DFT results

We ran r²SCAN+rVV10//rev-vdW-DF2 on the step CH₃OH* → CH₂OH* + H* on hfac-precovered Rh(111) (1.3 hfac/nm²) (1.57 nm² cell, hfac: hexafluoroacetylacetonate) (remark: not checked against measurements; the slab's lower magnetic state isn't used) and found that its ΔE of reaction with adsorbates at infinite separation is -0.03 eV.